crystal, system, theory, remark, result
an O vacancy near the interface of amorphous Al2O3 on amorphous InGaZnO4, 2.0 Å into the amorphous Al2O3 from interface 1, r²SCAN, one site in one model; one charge is only metastable; the defect moves or rebonds away from this site; a lower structure may be missing; the same calculation in HSE06 missed its lab check, transition level above valence band of amorphous InGaZnO4 (+2/+1) 3.66 eV; transition level above valence band of amorphous InGaZnO4 (+2/0) 2.61 eV
extra O atom at an interstitial site near the amorphous HfO2/amorphous InGaZnO4 interface, "6.1 Å into the amorphous InGaZnO4 from interface 1, bonded to 1 In + 1 O + 1 Zn at charge 0, bonded to 3 Ga + 1 In at charge -2", r²SCAN, one site in one model; one charge is only metastable; the glass itself may hold the carrier; the same calculation in HSE06 missed its lab check, transition level above valence band of amorphous InGaZnO4 (0/-1) 1.52 eV
substitutional In on an Si site near the amorphous SiO2/amorphous InGaZnO4 interface, "site in the amorphous SiO2 film, 0.3 Å off interface 2, CN = 4 (O)", HISS, one site in one model; the same calculation in HSE06 missed its lab check, transition level above valence band of amorphous InGaZnO4 (0/-1) 1.33 eV